Simulation summary

Crystal & Space group & Functional & Strain ε of the best symmetry-retaining coincidence lattice with InP(001) [%] & Area of the smallest interface cell matching the InP(001) substrate to within 2% [Å²] & Misfit strain ε on the InP(001) substrate (optimal simple match with symmetry preserved) [%] & Lattice mismatch strain with the InP(001) substrate at the best simple match [%] \\
\hline
MnFeCoRh & F-43m & DFT-r2SCAN & 0.3 & 17 & 0.3 & 0.3 \\